Simulation summary

Compound & Space group & Case & Functional & Remark & Frequency of the lowest Γ-point optical mode (negative values denote imaginary frequencies) [cm⁻¹] \\
\hline
C$_{52}$H$_{46}$O$_{4}$ & P-1, #2 & at 2 GPa & r2SCAN+D3(BJ) & doubtful: the cell isn't fully relaxed & 48.91 \\
CuAg & P2$_{1}$/m, #11 & - & DFT (PBEsol) & - & 76.00 \\
Ba$_{2}$Al$_{3}$InO$_{8}$ & P3, #143 & - & DFT (PBEsol) & - & -79.10 \\
PtPdZnGa & P4mm, #99 & - & PET-OMAD-S (machine-learned potential) & - & 73.01 \\
TaV$_{2}$Ni$_{6}$Mg$_{3}$ & Cmmm, #65 & - & PET-OMat-S (machine-learned potential) & - & 99.60 \\
MnAu$_{6}$Ag$_{2}$ & C2/m, #12 & - & DFT (PBEsol) & - & 49.07 \\
SrTe3 & P-421m & - & GAM & - & 27.82 \\
Ag$_{2}$Bi$_{2}$O$_{2}$SSe & P4mm, #99 & - & SevenNet-l3i5+D3(BJ) (machine-learned potential) & - & 28.10 \\
Sr3Fe2O4I2 & I4/mmm & - & PET-OMat-S (machine-learned potential) & - & 31.93 \\
Mg$_{2}$HgSe$_{2}$Te & Cm, #8 & - & PET-OMat-S (machine-learned potential) & - & 31.09 \\
CdZn$_{3}$SnO$_{6}$ & R3m, #160 & - & SevenNet-0 (machine-learned potential) & - & 43.46 \\
C$_{6}$H$_{8}$N$_{3}$S$_{5}$Re & P-1, #2 & - & HSE06+D3(BJ) & - & 31.74 \\
Nb$_{4}$Re & I4/m, #87 & - & PET-OMat-S (machine-learned potential) & - & 136.9 \\
MgSnSb2 & I-42d & - & DFT (PBEsol) & - & 35.81 \\
Pb$_{4}$MgSe$_{3}$Te$_{2}$ & R-3m, #166 & - & PET-OMat-S (machine-learned potential) & - & 28.38 \\
YCo$_{2}$Sb$_{2}$ & I4/mmm, #139 & - & DFT-LDA & - & 66.91 \\